Simulation summary

ordered Al₀.₅Ga₁.₅NP (P3m1, No. 156), Al_Ga⁰ center (site 1 of 3), 32-atom supercell at +2.4% (0001) epitaxial strain; LDA; electronic DOS in a window of about ±0.4 eV centered on the Fermi energy: 0.071 states/eV per atom
ordered MgS₀.₂₅Se₀.₇₅ (P6̄m2, No. 187), (112̄0)-oriented surface, 8.9 Å thin film; r²SCAN; E_surf: 0.48 J/m²
Al₂InP₂As (P3m1, No. 156), S_P center (next to 4 Al), 1 out of 8; MACE-MPA-0 (machine-learned potential); ΔE_sub: -0.17 eV
Hf2ZrCN2 (P-3m1), neutral O interstitial, 24-atom cell, from the pure elements; AM05 (remark: doubtful: it includes the strain energy of another functional's geometry); defect formation energy: -0.45 eV
La₂O₃ (P3̄m1, No. 164), Va_O⁰ center (6-fold site), in-plane strain: -1% biaxial, plane: (0001), cell size: 30 atoms, μ_La at the La-rich limit; GGA-PBEsol; defect formation energy: 0.62 eV
MoHfCN (P3m1, No. 156); MACE-MPA-0 (machine-learned potential); compression modulus: 259 GPa
MgGeN₂ (R3m, No. 160), (112̄0)-oriented surface, 8.0 Å thin film; GGA-PBEsol; ionization energy: 4.99 eV
zinc blende NbN (F4̄3m, No. 216), (110)-oriented surface, 10.1 Å thin film; GGA-PBE; vacuum work function: 4.22 eV; vs lab value: NbN (phase not stated): work function = 3.92 eV
2H-SiC (P63mc), (10-10) surface, 13.3 Å film, hydrogen-capped; GGA-PBE; ionization energy: 4.96 eV
ordered Cs₀.₅Rb₀.₅CdBr₃ (Fm3̄m, No. 225); rev-vdW-DF2 (remark: doubtful: the cell and its end members may not have kept one structure); ΔH_mix relative to CsCdBr₃ (Pm3̄m) and RbCdBr₃ (Pm3̄m): 0.509 meV atom⁻¹
face-centered cubic Al, (001)-oriented surface, 4.0 Å thin film; SCAN (remark: doubtful: the k-mesh, or the interpolation on it, may be too coarse); electronic DOS in a window of about ±0.2 eV centered on the Fermi energy: 0.399 states/eV per atom
SrSe (Fm3̄m, No. 225); PBE0; calculated widest band gap in the vicinity of the Fermi level: 3.700 eV; calculated highest occupied to lowest unoccupied eigenvalue gap: 3.700 eV; vs lab value: band gap = 3.81 eV (NaCl structure, 2 K, indirect, X-Gamma)
cubic BaF₂ (Fm3̄m, No. 225), Va_Ba⁰ center, 24-atom host supercell; GGA-PBEsol; net μ_spin per cell: 2 μ_B; largest atomic spin magnetic moment: 0.152 μ_B
GaInO₃ (R3c, No. 161), Va_Ga⁰ center, 40-atom host supercell; LDA; net μ_spin per cell: 2.999 μ_B; largest atomic spin magnetic moment: 0.290 μ_B
As₂Se₃ (C2/m, No. 12), sheet, 4L; rev-vdW-DF2; ionization energy: 5.21 eV
NbS₂Cl₂ (C2/m, No. 12), sheet, 2L; HSE06@PBE; CBM depth below vacuum: 3.48 eV